r²SCAN gives carobbiite (KF) a net magnetic moment of 0.00 μB/atom.

r²SCAN predicts that Co2HfTe2 in P-3m1, No. 164 has a net magnetic moment of 0.00 μB/atom.

r²SCAN predicts that NaTl3Ag2Mg2Hg2S10 in C222, No. 21 has a net magnetic moment of 0.00 μB/atom.

r2SCAN+rVV10 gives ThBi2 in Pnma, No. 62 a net magnetic moment of 0.00 μB/atom.

HSE06 gives Sr2Mo3O8 in R3m, No. 160 a net magnetic moment of 0.00 μB/atom.

r²SCAN predicts that K2Ba5Nb8O26 in Immm, No. 71 has a net magnetic moment of 0.00 μB/atom.

r²SCAN gives Cs3Ti2ON3 in Pnma, No. 62 a net magnetic moment of 0.00 μB/atom.

r2SCAN+U predicts that Na3Dy4AgCu24O32 in Im-3 (remark: 4f moments left out) has a net magnetic moment of 0.00 μB/atom.

HSEsol predicts that PbIn32Sn8S31 in R3, No. 146 has a net magnetic moment of 0.00 μB/atom.

r²SCAN gives ZrRuTe4 in P21/m, No. 11 a net magnetic moment of 0.00 μB/atom.

HSE06 predicts that TiTaO3N in P21/c, No. 14 has a net magnetic moment of 0.00 μB/atom.

PBEsol predicts that Sc2MgC in P3m1, No. 156 has a net magnetic moment of 0.00 μB/atom.